## 4H-carborundum, complex of an aluminum dopant on a silicon site and a magnesium dopant on a silicon site (Al_{Si}–Mg_{Si}), 4H polytype, charge 0, spin 3/2, on the hexagonal site of Si and the quasi-cubic site of Si, about Cs symmetry, nucleus: C with 3 Si at 1.86 Å and 1 Mg at 2.13 Å, 3.42 Å from the atom with the most spin, mean of 2 alike
HSE results
isotropic ¹³C hyperfine coupling a: 13.2 MHz
axial ¹³C hyperfine coupling b (A∥ = a + 2b): 13.9 MHz
net spin on the atom (in its Voronoi cell): 0.445 electrons
net s spin on the atom (in its PAW sphere): 0.014 electrons
net p spin on the atom (in its PAW sphere): 0.244 electrons

## cubic C (carbon) in Fd-3m, complex of substitutional beryllium and substitutional oxygen (Be_{C}–O_{C}), charge -1, spin 1/2, about Cs symmetry, nucleus: C with 4 C at 1.53 to 1.55 Å, 2.33 Å from the atom with the most spin
HSE results
isotropic ¹³C hyperfine coupling a: 36.5 MHz
axial ¹³C hyperfine coupling b (A∥ = a + 2b): 3.82 MHz
net spin on the atom (in its Voronoi cell): 0.033 electrons
net s spin on the atom (in its PAW sphere): 0.005 electrons
net p spin on the atom (in its PAW sphere): 0.017 electrons